Calculated properties

Q: What does PBE give for hexagonal beryllium (Be) in P63/mmc, No. 194?
A: The lattice constant a is 2.265 Å, the lattice constant c is 3.564 Å, the density is 1.891 g/cm³, the mean distance to the nearest neighbour is 2.210 Å and the mean distance from Be to its 12 nearest neighbours is 2.238 Å.
In experiments on it, a = 2.27, c = 3.59 Å (hcp, 298 K) and the density is 1.84 g/cm³ (wire).

Task: estimate the PBEsol result for trigonal GaIn2PAs2 in P3m1, No. 156.
Answer: lattice constant a 4.154 Å and lattice constant c 10.23 Å

Q: What does r²SCAN give for rhombohedral Ge7SeTe6 in R3, No. 146?
A: The lattice constant a is 10.97 Å and the lattice constant c is 11.04 Å.

Task: estimate the PBE result for a substitutional P impurity at the O site in rhombohedral indium copper oxide InCu3O2 in R-3m, No. 166 (1 of 8 replaced).
Answer: lattice constant a 5.987 Å, lattice constant c 9.950 Å, mean distance from the doped site to its 3 nearest neighbours 2.173 Å and change in volume per atom 3.067 %

Q: What does PBE give for a substitutional P impurity at the S site (site 4 of 4) in trigonal Cd2MgS2Se in P3m1, No. 156 (x_P = 6.25%)?
A: The lattice constant a is 4.197 Å, the lattice constant c is 20.68 Å, the mean distance from the doped site to its 4 nearest neighbours is 2.545 Å and the change in volume per atom is 0.106 %.

Q: What does PBE give for rhombohedral ordered Sn0.125Ge0.25Si0.625 in R3m, No. 160?
A: The lattice constant a is 4.017 Å and the lattice constant c is 39.46 Å.

Q: What does PBEsol give for a 2D sheet of ZrWS3Se?
A: The lattice constant a is 3.330 Å, the lattice constant b is 5.892 Å, the mean distance to the nearest neighbour is 2.457 Å, the height between the outermost atoms is 3.301 Å and the mean distance from Se to its 3 nearest neighbours is 2.613 Å.

Task: estimate the PBE result for rhombohedral ordered Zr0.5Ti0.5C in R-3m, No. 166.
Answer: lattice constant a 3.212 Å and lattice constant c 15.64 Å

Q: What does rev-vdW-DF2 give for a substitutional P impurity at the Ge site in trigonal Ge2As2Te5 in P-3m1, No. 164 (1 of 8 replaced)?
A: The lattice constant a is 4.142 Å, the lattice constant c is 16.55 Å, the mean distance from the doped site to its 6 nearest neighbours is 2.889 Å and the change in volume per atom is -1.028 %.

Q: What does PBEsol give for a substitutional Zn impurity at the Ga site in orthorhombic strontium gallium aluminum germanide Sr2GaAl2Ge in Pmm2, No. 25 (1 of 4 replaced)?
A: The lattice constant a is 4.346 Å, the lattice constant b is 4.696 Å, the lattice constant c is 7.528 Å, the mean distance from the doped site to its 3 nearest neighbours is 2.467 Å and the change in volume per atom is -0.025 %.

Task: estimate the PBE result for tetragonal intermetallic Co2Cu in I4/mmm, No. 139.
Answer: lattice constant a 2.545 Å, lattice constant c 10.46 Å, density 8.888 g/cm³, mean distance to the nearest neighbour 2.451 Å and shortest distance between two atoms 2.404 Å

Q: What does PBEsol give for tetragonal strontium titanium trioxide (SrTiO3) in P4mm, No. 99 (-0.8% biaxial strain in the (001) plane)?
A: The lattice constant a is 3.858 Å and the lattice constant c is 3.935 Å.

Q: What does PBEsol give for a substitutional Si impurity at the N site (next to 3 Al and 1 In) in trigonal ordered In0.5Al0.5N in P3m1, No. 156 ((0001) biaxial strain ε_∥ = +1.6% (ordered-cell indexing), 5.56% Si)?
A: The lattice constant a is 3.360 Å, the lattice constant c is 5.506 Å, the mean distance from the doped site to its 4 nearest neighbours is 2.389 Å and the change in volume per atom is 2.021 %.

Q: What does rev-vdW-DF2 give for Mo2SeTe3 in P3m1?
A: The lattice constant a is 3.476 Å and the lattice constant c is 13.79 Å.

Q: What does r²SCAN give for a substitutional W impurity at the Ti site in monoclinic titanium tantalum silicide TiTaSi4 in C2, No. 5 (1 of 5 replaced)?
A: The lattice constant a is 3.525 Å, the lattice constant b is 13.85 Å, the lattice constant c is 3.564 Å, the mean distance from the doped site to its 10 nearest neighbours is 2.656 Å and the change in volume per atom is 0.268 %.

Task: estimate the PBEsol result for Sn at a substitutional site in rhombohedral elemental antimony (doped at 1 in 32, biaxially strained by +1.5% in the (0001) plane).
Answer: lattice constant a 4.389 Å, lattice constant c 10.88 Å, mean distance from the doped site to its 6 nearest neighbours 3.109 Å and change in volume per atom 0.253 %

Q: What does PBEsol give for rhombohedral intermetallic ReRu in R-3m, No. 166?
A: The lattice constant a is 2.706 Å, the lattice constant c is 13.23 Å, the density is 17.05 g/cm³, the mean distance to the nearest neighbour is 2.703 Å and the shortest distance between two atoms is 2.703 Å.

Q: What does PBE give for As substituting for O (site 1 of 2) in Li2TaNbO6 in R3 (1 in 24)?
A: The lattice constant a is 5.364 Å, the lattice constant c is 15.57 Å, the mean distance from the doped site to its 4 nearest neighbours is 2.649 Å and the change in volume per atom is 7.801 %.

Q: What does PBE give for rhombohedral germanium(II) sulfide (GeS) in R3m, No. 160?
A: The lattice constant a is 3.813 Å, the density is 4.187 g/cm³, the mean distance to the nearest neighbour is 2.559 Å and the mean distance from S to its 3 nearest neighbours is 2.559 Å.
When GeS (amorphous) is measured, the density is 3.31 g/cm³ (freshly precipitated powder).

Q: What does PBE give for tetragonal intermetallic Fe3Ni2 in I4/mmm, No. 139?
A: The lattice constant a is 2.501 Å, the lattice constant c is 18.23 Å, the density is 8.297 g/cm³, the mean distance to the nearest neighbour is 2.501 Å and the shortest distance between two atoms is 2.501 Å.

Q: What does PBE give for orthorhombic intermetallic Pd3Li3Al2 in Pmm2, No. 25?
A: The lattice constant a is 4.256 Å, the lattice constant b is 5.660 Å and the lattice constant c is 4.774 Å.

Q: What does r²SCAN give for a substitutional P impurity at the S site (site 1 of 2) in 4H-zinc monosulfide (x_P = 6.25%)?
A: The lattice constant a is 3.796 Å, the lattice constant c is 12.54 Å, the mean distance from the doped site to its 4 nearest neighbours is 2.313 Å and the change in volume per atom is 0.065 %.

Q: What does PBEsol give for rock-salt tantalum(IV) carbide?
A: The lattice constant a is 4.444 Å.
Measurements on it find a = 4.455 Å (B1 (NaCl), MC_x).

Q: What does PBEsol give for a substitutional Mg impurity at the In site (4-fold site) in cubic intermetallic Pt3In7 in Im-3m, No. 229 (1 of 28 replaced)?
A: The lattice constant a is 9.436 Å, the mean distance from the doped site to its 4 nearest neighbours is 2.777 Å and the change in volume per atom is -0.385 %.